Within HISS + one-dimensional multiphonon theory with HSE06 coupling, a Si$_{N}$ center in GaN (net spin 1 μB at charge 0 and 0 μB at charge -1) (remark: from an extrapolated curve; other routes probably dominate; such values missed their lab check badly, and real capture can be far faster) is found to have a direct multiphonon capture cross-section at 300 K (hole capture at charge -1) of 1.4e-21 cm².
A Vac$_{Hf}$ center in monoclinic HfO$_2$ (space group P2$_1$/c, No. 14) (net spin 1 μB at charge -1 and 0 μB at charge -2, in a metastable form at charge -1) was studied in DD-r2SCAN + one-dimensional multiphonon theory with HSE06 coupling (remark: one charge is never the lowest (negative U); the host also self-traps holes; from an extrapolated curve; near or past the s-wave limit, so it only shows fast capture; depends on where the coupling is taken; such values missed their lab check badly, and real capture can be far faster), where its direct multiphonon capture cross-section at 300 K (hole capture at charge -2) equals 1.6e-14 cm².